r²SCAN+rVV10 run on cubic Cs2PtH6 [Fm-3m] finished: density ρ = 4.45 g/cm³, energy relative to the most stable decomposition products = -101 meV/atom, atomisation energy per atom = 2.88 eV per atom
DFT-PBEsol run on trigonal aluminum (Al) [P-3m1] finished: line resistivity at 8 nm linewidth and 300 K (square cross-section) = 8.5 μΩ·cm
DFT-r2SCAN run on monoclinic PbCuScS3 [C2/m] (remark: without LO-TO splitting) finished: highest-frequency Γ mode without LO–TO splitting = 323 cm⁻¹
DFT-r2SCAN run on orthorhombic TlInBr2 [Pmmn] finished: m*_DOS,e = 0.45 mₑ, minimum directional electron effective mass = 0.21 mₑ, electron effective mass in the heaviest direction = 0.36 mₑ, vertical energy gap from the conduction band edge to the next band up = 0.91 eV, valence-band DOS effective mass = 0.79 mₑ, effective hole mass mh* along the direction of smallest mass = 0.36 mₑ
r²SCAN with spin-orbit coupling run on NiPdSi2 [Pmc21] finished: r2SCAN average energy separation of spin-split bands at the Fermi level = 12 meV
DFT-r2SCAN run on orthorhombic Rb7CaLu6F27 [Immm] finished: electronic part of the relative permittivity (εel) = 1.97, lowest optical phonon frequency at Γ = 15 cm⁻¹, wavenumber of the highest vibrational mode at the Brillouin zone center with TO–LO splitting = 545 cm⁻¹
DD-r²SCANH with spin-orbit coupling run on orthorhombic RbCuS [Cmcm] finished: Eg^dir − Eg (DD-r2SCANH) = 0.42 eV
DFT-r2SCAN run on cubic scandium monotelluride (ScTe) [Fm-3m] finished: net spin moment = 0.00 μB/atom